DFT results

A surface Cu atom (bonded to 9 Cu, and to I of the adsorbate; level with the adsorbate-free surface's top heavy atom; one of 2 alike) beside intact adsorbed CH3I on bare Cu(111) (coverage 1.14 per nm²) was studied in r²SCAN on r²SCAN+rVV10 geometries, where its net Bader charge of the copper atom in the ground state equals 0.03 e and its final-state Bader charge of Cu, including the core-hole charge equals 0.53 e.